DFT results

Calculations on the point defect Pd_Co (12-fold site) in Mn2Co21B6 [Fm-3m, No. 225] (1 in 21) with MACE-MPA-0 (machine-learned potential) yield a substitution energy of 0.54 eV.

Calculations on Cl substituting for Se (6-fold site) in Sb4Se3Te3 [P-1] (1 in 9) with PBE+D3(BJ) yield a substitution energy of -0.29 eV.